First-principles data

When a Zr2Ti2VN5(110) slab [I4mm, tetragonal] (4.4 Å film) is calculated with DFT-PBEsol, the near-Fermi-level density of states (DOS, window half-width ≈ 0.2 eV) is 0.624 states/eV per atom.